First-principles data

| Formula | Space group | Method | Result |
|---|---|---|---|
| Pb2SbTe | P4/nmm | r²SCAN | theoretical density 8.26 g/cm3; E<sub>compound</sub> − E<sub>competing</sub> phases 74 meV atom⁻¹; cohesion energy 2.82 eV per atom; D(E<sub>F</sub>) 0.47 per eV per atom |
| LiBe<sub>3</sub>AlS<sub>5</sub> | Pna2<sub>1</sub> | r²SCAN | theoretical density 2.25 g/cm3; E<sub>compound</sub> − E<sub>competing</sub> phases 44 meV atom⁻¹; cohesion energy 4.41 eV per atom |
| Ni<sub>2</sub>Si<sub>5</sub>P<sub>7</sub> | C2 | r²SCAN | theoretical density 3.25 g/cm3; E<sub>compound</sub> − E<sub>competing</sub> phases 12 meV atom⁻¹; cohesion energy 4.32 eV per atom |
| CsInBr3 | P21/c | r²SCAN+rVV10 | theoretical density 4.39 g/cm3; E<sub>compound</sub> − E<sub>competing</sub> phases 21 meV atom⁻¹; cohesion energy 2.99 eV per atom |
| K2SiP2 | Ibam | r²SCAN+rVV10 | theoretical density 2.10 g/cm3; E<sub>compound</sub> − E<sub>competing</sub> phases -103 meV atom⁻¹; cohesion energy 3.37 eV per atom |
| Zr<sub>3</sub>InC | Pm-3m | GGA-PBEsol | theoretical density 7.17 g/cm3; D(E<sub>F</sub>) 0.49 per eV per atom |
| ScIn | P4/mmm | LDA | theoretical density 6.40 g/cm3; D(E<sub>F</sub>) 0.96 per eV per atom |
| MgHfBi | P4/nmm | r²SCAN | theoretical density 9.48 g/cm3; E<sub>compound</sub> − E<sub>competing</sub> phases 16 meV atom⁻¹; cohesion energy 3.75 eV per atom; D(E<sub>F</sub>) 0.33 per eV per atom |
| Rb<sub>2</sub>Cu<sub>2</sub>TiS<sub>4</sub> | P4<sub>2</sub>/mcm | r²SCAN+rVV10 | theoretical density 3.88 g/cm3; E<sub>compound</sub> − E<sub>competing</sub> phases -84 meV atom⁻¹; cohesion energy 4.26 eV per atom |
| Th<sub>3</sub>RhAl<sub>3</sub>Si<sub>2</sub> | P-62m | r²SCAN | theoretical density 8.20 g/cm3; E<sub>compound</sub> − E<sub>competing</sub> phases 51 meV atom⁻¹; cohesion energy 5.55 eV per atom; D(E<sub>F</sub>) 0.51 per eV per atom |
| CaMgZr<sub>2</sub>N<sub>4</sub> | P2/m | r²SCAN | theoretical density 5.04 g/cm3; E<sub>compound</sub> − E<sub>competing</sub> phases 42 meV atom⁻¹; cohesion energy 5.94 eV per atom |
| Mg<sub>4</sub>ScO<sub>4</sub>N | Pmmn | r²SCAN | theoretical density 3.72 g/cm3; cohesion energy 5.47 eV per atom |
| NaCu<sub>2</sub>TaSe<sub>4</sub> | P-42m | r²SCAN+rVV10 | theoretical density 4.84 g/cm3; cohesion energy 4.29 eV per atom |
| MoP2Se2 | P3m1 | r²SCAN+D4 | theoretical density 4.97 g/cm3; E<sub>compound</sub> − E<sub>competing</sub> phases 35 meV atom⁻¹ |
| 1T-Nb<sub>2</sub>CS<sub>2</sub> | - | r²SCAN+rVV10 | theoretical density 5.41 g/cm3; E<sub>compound</sub> − E<sub>competing</sub> phases 38 meV atom⁻¹; cohesion energy 6.51 eV per atom; D(E<sub>F</sub>) 0.30 per eV per atom |
| BaSrCaSeO<sub>6</sub> | F-43m | r²SCAN | theoretical density 5.48 g/cm3; E<sub>compound</sub> − E<sub>competing</sub> phases 10 meV atom⁻¹; cohesion energy 4.92 eV per atom |